DFT results

| Formula | Symmetry | Method | Result |
|---|---|---|---|
| Yb2Cu2In | P4/mbm | r²SCAN | reflectance at a wavelength of 450 nm 53 %; reflectance at a wavelength of 550 nm 60 %; reflectance at a wavelength of 633 nm 65 %; reflectance at a wavelength of 650 nm 65 % |
| hexagonal Zn2In | P6_3/mmc, No. 194 | r²SCAN | unscreened free-carrier plasma energy ħω_p 7.58 eV; minimum Drude plasma frequency over polarization directions 7.43 eV; lowest-energy plasmon 11.55 eV; quasi-static Q_LSPR (−ε1/ε2) at 633 nm 1.9; αs (opaque sample) 12 %; luminous transmittance of a 10 nm thick film 12 % |
| tetragonal La2Ir4SbAs3 | P-4m2, No. 115 | r²SCAN | unscreened free-carrier plasma energy ħω_p 3.31 eV; lowest-energy plasmon 16.73 eV; αs (opaque sample) 50 %; luminous transmittance of a 10 nm thick film 28 %; hyperbolic spectral bandwidth Δ(ħω) 0.00 eV; interband ε2 averaged over 800–2500 nm 23 |
| CdSbS2Cl | Pnma | r²SCAN | VBM-referenced center of mass of the occupied S 3p partial DOS -2.44 eV; number of electrons in occupied 3p states per Cl atom 5.7; VBM-referenced center of mass of the occupied Cl 3p partial DOS -2.42 eV |
| orthorhombic SrSnO2 | Pmmn, No. 59 | r²SCAN+rVV10 | effective electron mass in the a direction 0.28 m₀; electron effective mass along b 2.0 m₀; effective electron mass in the c direction 8.0 m₀ |
| hexagonal UPdIn | P-62m, No. 189 | r²SCAN | U 6d PDOS at EF (states/eV/U atom) 0.42; U 5f PDOS at EF (states/eV/U atom) 1.16; Pd 4d PDOS at EF (states/eV/Pd atom) 0.13; In 5s PDOS at EF (states/eV/In atom) 0.025; In 5p PDOS at EF (states/eV/In atom) 0.35 |
| SrRh2Zn2B | P4/mmm | r²SCAN | closest Rh–B contact distance 2.07 angstrom; closest Rh–Zn contact distance 2.59 angstrom; closest Sr–B contact distance 2.89 angstrom |
| CaFe2O4-type BaHo2O4 | - | r²SCAN | VB1–VB2 splitting 0.00 eV |
| monoclinic Rb2B2Se7 | C2/c, No. 15 | r²SCAN+rVV10 shifted to the HSE06 gap | refractive index n along [010] at λ = 589 nm 2.18; n (λ = 589 nm, E at 15° to c) 2.22; refractive index n at 46° from [100] (λ = 589 nm) 2.73 |
| tetragonal BaFe2Si2 | I4/mmm, No. 139 | r²SCAN | Vzz(Si) 4.89 ×10²¹ V/m²; Si quadrupolar asymmetry parameter ηQ 0.00 |
| tetragonal SrFe2As2 | I4/mmm, No. 139 | r²SCAN | abs. cross section per particle volume (small sphere in water, 400–700 nm) 16 μm²/μm³; abs. cross section per particle volume (small sphere in water, 700–1350 nm) 2.8 μm²/μm³ |
| TlBi2PuO8 | C2/m | r²SCAN | unsigned on-site spin magnetic moment (Pu, w/ SOC) 1.01 Bohr magnetons |
| La2CoNi2 | Immm | r²SCAN | ρλ along the worst axis 31.9 ×10⁻¹⁶ Ω m² |
| monoclinic La2ScInO6 | P2_1/c, No. 14 | r²SCAN | Vzz(La) -13.1 ×10²¹ V/m²; La quadrupolar asymmetry parameter ηQ 0.16; absolute value of eQV_zz/h at the lanthanum nucleus 65.3 MHz; max. NQR freq. (La) 14.0 MHz; Vzz(Sc) -0.73 ×10²¹ V/m²; Sc quadrupolar asymmetry parameter ηQ 0.88 |
| tetragonal Sc3RhPd2 | P4/mmm, No. 123 | r²SCAN | reflectance at a wavelength of 450 nm 25 %; reflectance at a wavelength of 550 nm 43 %; reflectance at a wavelength of 633 nm 53 %; reflectance at a wavelength of 650 nm 55 % |
| orthorhombic Sr2Zn3Al | Fmmm, No. 69 | r²SCAN | mean net atomic charge of Sr from Bader analysis 1.35 e; mean net atomic charge of Zn from Bader analysis -0.83 e; mean net atomic charge of Al from Bader analysis -0.20 e |
| monoclinic Cu3Ti2Nb2O12 | C2/m, No. 12 | r²SCAN | closest Cu–O contact distance 1.94 angstrom; closest Ti–O contact distance 1.97 angstrom; closest Nb–O contact distance 1.98 angstrom |
| monoclinic Hf2Mn4Al3C3 | C2/c, No. 15 | r²SCAN | mean atomic volume 12.5 Å3/atom |
| tetragonal Mg4Pd15Cu | P4/mmm, No. 123 | r²SCAN | number of electrons in occupied 4d states per Pd atom 9.4; centroid of the occupied Pd 4d PDOS (EF = 0) -2.59 eV; number of electrons in occupied 3d states per Cu atom 9.8; centroid of the occupied Cu 3d PDOS (EF = 0) -2.17 eV |
| monoclinic Ba4PdCu | P2/m, No. 10 | r²SCAN+rVV10 | ρλ along the worst axis 35.6 ×10⁻¹⁶ Ω m²; current spin polarisation P 22 % |
| monoclinic C6H6Br3N | P2_1/m, No. 11 | r²SCAN+rVV10 | VB1–VB2 splitting 0.32 eV |
| orthorhombic V4Ge2C | Pbam, No. 55 | r²SCAN | ε2 at 0.5 eV excluding the intraband (Drude) term 55; ε2 at 0.75 eV excluding the intraband (Drude) term 41; ε2 at 1 eV excluding the intraband (Drude) term 34; ε2 at 1.25 eV excluding the intraband (Drude) term 29; ε2 at 1.5 eV excluding the intraband (Drude) term 26; ε2 at 2 eV excluding the intraband (Drude) term 26 |
| LiIn2TiCl6 | P-1 | r²SCAN+U | E_hull 2 meV atom⁻¹; ρ_calc 3.37 g cm⁻³ |
| tetragonal Ba2SrMg3 | P4/mmm, No. 123 | r²SCAN | closest Sr–Mg contact distance 3.63 angstrom; closest Ba–Mg contact distance 3.78 angstrom |
| monoclinic Mg3VO4 | P2/c, No. 13 | r²SCAN+U | stiffness coefficient c11 352 GPa; stiffness coefficient c12 88.5 GPa; stiffness coefficient c13 84.5 GPa; stiffness coefficient c22 341 GPa; stiffness coefficient c23 84.4 GPa; stiffness coefficient c33 335 GPa |
| BaRh2Sn2 | P21/c | r²SCAN | Ba 5d PDOS at EF (states/eV/Ba atom) 0.36; Rh 4d PDOS at EF (states/eV/Rh atom) 0.43; Sn 5s PDOS at EF (states/eV/Sn atom) 0.037; Sn 5p PDOS at EF (states/eV/Sn atom) 0.36 |
| triclinic Bi6ZnO4(AsO4)4 | P1, No. 1 | r²SCAN | number of electrons in occupied 6s states per Bi atom 1.8; VBM-referenced center of mass of the occupied Bi 6s partial DOS -7.81 eV; number of electrons in occupied 6p states per Bi atom 1.3; VBM-referenced center of mass of the occupied Bi 6p partial DOS -3.43 eV; number of electrons in occupied 3d states per Zn atom 9.9; VBM-referenced center of mass of the occupied Zn 3d partial DOS -4.58 eV |
| Sr2CdP2 | Cmc21 | r²SCAN+rVV10 | heat of formation -1.10 eV/atom |
| hexagonal CeNdH2Br4 | P-6m2, No. 187 | r²SCAN+rVV10 | net magnetisation (Nd-4f moments not included) 0.00 μB per formula unit |
| orthorhombic VMoB3 | Cmcm, No. 63 | r²SCAN | unscreened plasma frequency 5.09 eV; √⟨v_F²⟩ 5.15 ×10⁵ m/s; product of resistivity and mean free path 10.3 ×10⁻¹⁶ Ω m²; ωp,min 3.61 eV; plasma frequency along the direction where it is highest 6.10 eV; ρλ along the most favorable axis 7.46 ×10⁻¹⁶ Ω m² |
| tetragonal La2BiN | P4/nmm, No. 129 | r²SCAN+rVV10 | ρ_calc 7.57 g cm⁻³ |
| LaIBr2 | Cmcm | r²SCAN+rVV10 | E_hull 12 meV atom⁻¹; cohesive energy 4.27 eV/atom; ρ_calc 5.45 g cm⁻³; formation energy with SOC -2.105 eV/atom |